Formula, Space group, Case, Functional, "Shortest Ba–Sb bond length, q = +1 [Å]", Displacement of Ba from the lattice site in charge state +1 [Å], "Shortest Ba–Sb bond length, q = 0 [Å]", Displacement of Ba from the lattice site in charge state 0 [Å], "Shortest Ba–Sb bond length, q = -1 [Å]", Displacement of Ba from the lattice site in charge state -1 [Å]
zinc-blende GaSb, F-43m, Ba on Ga's site, DD-RSH-CAM, 3.20, 1.48, 3.20, 1.48, 3.11, 1.38